| compound | case | theory | calculated widest gap near the Fermi level [eV] | calculated gap between filled and empty levels [eV] |
|---|---|---|---|---|
| HfNAt | sheet | r2SCAN+D3(BJ) | 1.584 | 1.584 |